We ran PBEsol on Ir substituting for Fe in L12 FePd3 (Pm-3m) (1 in 8) (remark: doubtful) and found that its total spin magnetic moment of the cell is 30.7 μB.

We ran DD-RSH-CAM on an Al(In)⁰ center (site 2 of 2) in orthorhombic ordered In₀.₇₅Al₀.₂₅Sb (Amm2, orthorhombic) (32 atoms/cell) and found that its computed largest energy gap near the Fermi level is 0.590 eV and its computed energy separation between the highest filled and lowest empty states is 0.590 eV.

When orthorhombic WPt₂Ge₃ (Pmc2₁, orthorhombic) is calculated with r²SCAN, the lattice parameter along the a axis is 3.627 angstrom, the b-axis length is 9.375 angstrom, the lattice constant c is 5.626 angstrom, the density ρ is 13.75 g/cc, the ⟨d_NN⟩ is 2.504 angstrom and the closest atom–atom distance is 2.469 angstrom.

We ran PBEsol on a Lu(In) center in B2 PdIn (1-in-16 replacement) and found that its ΔE_sub is -1.2 eV.